r²SCAN on HSE06 geometries gives Ta at the Hf position neighboring In at the Hf position (Ta(Hf)–In(Hf)) in m-HfO2 (charge -1, spin 1/2, about C1 symmetry, nucleus: O with 3 Hf at 2.16 to 2.25 Å and 1 Ta at 2.17 Å, 2.17 Å from the atom with the most spin) (remark: in a test radical the isotropic part was over 25% off the all-electron value) a Fermi contact hyperfine coupling a_iso of ¹⁷O of -2.66 MHz and an anisotropic part b of the ¹⁷O hyperfine interaction (A∥ = a_iso + 2b) of -3.94 MHz.